## m-ZrO2, fluorine-on-oxygen substitution neighboring fluorine at an interstitial site, energetically preferred configuration in each charge state
HSE06 results
remark: the supercell may bias an open shell's anisotropy; not checked against measurements
algebraically smallest eigenvalue of Pij, the elastic dipole tensor, in the +1 charge state with EF at the valence-band edge (positive if the crystal expands): 0.3 eV
middle of the three eigenvalues of the elastic dipole P, charge state q = +1, Fermi level pinned at the VBM, P > 0 for expansion: 3.9 eV
maximum eigenvalue of the elastic dipole tensor Pij for q = +1 and EF = E_VBM (positive = expansive): 8.4 eV

## gas-phase dissociative ionization e⁻ + HfCpF2 → HfF2⁺ + Cp + 2 e⁻
PBE0-D3(BJ)//ωB97X-D3(BJ) results
remark: not checked against measurements
thermochemical threshold at 0 K: 11.96 eV